Computed values

When CsErZnSe₃ (Cmcm) (300 K) is calculated with r2SCAN+rVV10, the frequency at which the normalised accumulated lattice thermal conductivity for 100 nm crystallites reaches 50% is 46 1/cm and the frequency at which the normalised accumulated lattice thermal conductivity for 100 nm crystallites reaches 90% is 136 1/cm.